Computed values

Formula; System; Method; Remark; ΔΦ_Bn (doped − undoped) [eV]
TiSi(001)/Si(111) contact with Ga dopant atoms on interfacial Si sites; 2D concentration of 0.49×10¹⁴ atoms per cm²; r²SCAN; "an idealized interface; this method failed its lab check"; 0.10
NiGe(212)/Ge(001) contact with Se dopant atoms on interfacial Ge sites; 2D concentration of 1.55×10¹⁴ atoms per cm²; HSE06; "a coarse k-mesh; an idealized interface; the same calculation in r2SCAN failed its lab check"; -0.26
S substituting for Ge or Si at the Ti₅Si₃(0001)/Si₀.₅Ge₀.₅(111) interface; 2D concentration of 1.88×10¹⁴ atoms per cm²; HSE06; "another sort of site lies lower; a lone dopant may differ; an idealized interface; the same calculation in r2SCAN failed its lab check"; -0.05
In in place of Ge or Si at the interface of PtSi(110) on Si0.5Ge0.5(111); 1.25×10¹⁴ per cm²; HSE06; "the Fermi level reaches a band edge; an idealized interface; the same calculation in r2SCAN failed its lab check"; -0.01
Te substituting for Ge or Si at the PtSi(110)/Si₀.₅Ge₀.₅(111) interface; 2D concentration of 0.63×10¹⁴ atoms per cm²; r²SCAN; "a nearly equal site gives another shift; the Fermi level reaches a band edge; an idealized interface; this method failed its lab check"; -0.08
substitutional P on the Si site at the TiN(111)/4H-SiC(0001) interface; 2D concentration of 0.76×10¹⁴ atoms per cm²; r²SCAN; "carriers limit the shift; an idealized interface; this method failed its lab check on Si and Ge"; -0.31
substitutional Y on the Ti site at the Ti(0001)/4H-SiC(0001) interface; 2D concentration of 3.05×10¹⁴ atoms per cm²; HSE06; "an idealized interface; the same calculation in r2SCAN failed its lab check on Si and Ge"; 0.04
H interstitial at the Pt(001)/GaAs(001) interface; 2D concentration of 1.56×10¹⁴ atoms per cm²; HSE06; "a coarse k-mesh; an idealized interface; the same calculation in r2SCAN failed its lab check on Si and Ge"; 0.00
NiGe(010)/Ge(001) contact with In dopant atoms on interfacial Ge sites; 2D concentration of 1.55×10¹⁴ atoms per cm²; r²SCAN; "the Fermi level reaches a band edge; an idealized interface; this method failed its lab check"; 0.03
NiGe(010)/Ge(001) interface with Sc substituted for Ni; 2D concentration of 1.55×10¹⁴ atoms per cm²; r²SCAN; "another sort of site lies lower; the Fermi level reaches a band edge; a lone dopant may differ; an idealized interface; this method failed its lab check"; -0.14
Sb in place of Si at the interface of PdSi(001) on Si(111); 1.3×10¹⁴ per cm²; r²SCAN; "an idealized interface; this method failed its lab check"; -0.07
interstitially incorporated H at the boundary between C49-TiSi₂(010) and the Si(001) substrate; 2D concentration of 1.69×10¹⁴ atoms per cm²; r²SCAN; "another sort of site lies lower; an idealized interface; this method failed its lab check"; 0.02